r2SCAN gives an Ir atom occupying a Ru lattice site (Ir(Ru)) in RuKO3 (R-3m) (1 of 8 replaced) a lattice constant a of 5.369 Å, a lattice constant c of 17.10 Å, a mean distance from the doped site to its 6 nearest neighbours of 1.962 Å and a change in volume per atom of 0.334 %. PBEsol gives the (10-11) surface of Pt3Zn2 (R-3m) (9.7 Å film) a density of states within about 0.2 eV of the Fermi level of 0.611 states/eV per atom.